Computed values

| crystal | space group | case | functional | result |
|---|---|---|---|---|
| Y3TlZnP4 | P-43m | -1.6% uniaxial strain along [111] | DFT-PBE | electron band mass 0.67 m0 |
| orthorhombic ordered Ba₀.₅Sr₀.₅Al₄ | Cmmm | -0.8% [100] uniaxial strain | SevenNet-0 (machine-learned potential) | E_strained − E_unstrained 0.114 meV per atom; axial stress under uniaxial loading (tensile positive) -0.203 GPa |
| rhombohedral O₃ScY | R3c | [0001] axis strained by -2.25%, remaining dimensions unchanged | PBE0 | calculated lowest direct band-gap energy E_dir 6.825 eV |
| tetragonal ordered In₀.₆₂₅Sc₀.₃₇₅N | P4̄ | - | DFT-PBEsol | volumetric mass density 5.678 g/cm3; mean NN distance 2.113 Å; lattice parameter a 4.929 Å; c-axis length 9.883 Å |